formula, space group, case, functional, result
CuAuO2, R-3m, -, AM05, formation energy 0.1 eV/atom
CoPd3Ni2, C2/m, "uniaxial ε_[001] = -4.5%, ε⊥ = 0", DFT-LDA, net magnetic moment 0.7 μB/atom
Cs6FeGe2O8, P-1, -, PBE+U, lattice constant a 7.102 Å; lattice constant b 7.443 Å; lattice constant c 8.368 Å
In2GaP3, I-4m2, (001)-plane biaxial strain: -2%, GW (G0W0@PBE), theoretical band gap 1.6 eV